Computed values

Compound	Case	Functional	Remark	Stable charge across the gap of In0.5Ga0.5As [e]
an O vacancy with added F near the interface of Al2O3 on As-terminated In0.5Ga0.5As(001)	1.0 Å into the amorphous Al2O3 from interface 1, the upper As-terminated (001) face of In0.5Ga0.5As against Al2O3	hybrid DFT (HSE06)	one site in one model; shallow levels aren't counted	1